{"compound": "gas-phase ion-pair formation e⁻ + CoCp(CO)(NH3) → CoCp(CO)⁻ + NH3⁺ + e⁻", "method": "ωB97M-V//ωB97X-D3(BJ)", "remark": "not checked against measurements; a ground state's spin is unsure; spin-contaminated", "minimum energy thermochemically required for the reaction at 0 K [eV]": 9.83}
{"compound": "gas-phase dissociative ionization e⁻ + Al(MeCp)Me2 → AlMe2⁺ + MeCp + 2 e⁻", "method": "B2GP-PLYP-D3(BJ)//ωB97X-D3(BJ)", "remark": "not checked against measurements", "minimum energy thermochemically required for the reaction at 0 K [eV]": 9.44}
{"compound": "dissociative ionization of gaseous CoCl2(OH) into CoCl(OH) + Cl⁺ + 2 e⁻ by electron impact", "method": "PBE0-D3(BJ)//ωB97X-D3(BJ)", "remark": "not checked against measurements", "minimum energy thermochemically required for the reaction at 0 K [eV]": 15.11}
{"compound": "electron-impact ion-pair formation from gas-phase MoOCl(OH) giving MoCl(OH)⁺ and O⁻", "method": "CCSD(T)//ωB97X-D3(BJ)", "remark": "not checked against measurements; some of this molecule's thresholds have a large triples correction", "minimum energy thermochemically required for the reaction at 0 K [eV]": 13.28}